[revPBE] In3AlP4 (010) (space group Cm), 4.1 Å film: E_vac − E_CBM = 3.4 eV
[PW91] MgO (space group Fm-3m), (001) surface, 4.3 Å film: E_vac − E_CBM = 2.0 eV; vs experiment: MgO (Fm-3m): electron affinity 1 eV
[PBEsol+D3] CsGaS2-mC16 (001) (space group C2/c), 16.6 Å film: E_vac − E_CBM = 2.2 eV
[RPBE] α-PbO (space group P4/nmm), 2D sheet, 4 layers: E_vac − E_CBM = 2.2 eV
[optB88-vdW] WSeS (space group P-3m1), sheet, 5 layers (remark: doubtful): E_vac − E_CBM = 3.9 eV
[DFT-r2SCAN] Si5CGe4 (100) (space group Imm2), 3.7 Å film: E_vac − E_CBM = 4.4 eV
[rSCAN] rock-salt LiCl (space group Fm-3m), (110) surface, 5.4 Å film: E_vac − E_CBM = 1.4 eV
[PBE+D3(BJ)] α-Ga2O3 (0001), 9.1 Å film: E_vac − E_CBM = 4.2 eV; vs experiment: Ga2O3 (C2/m): electron affinity 4 eV